Calculated properties

LaCuS2(11-20) (P3m1, No. 156), 12.1 Å thin film / PBEsol / electron affinity (EA): 2.57 eV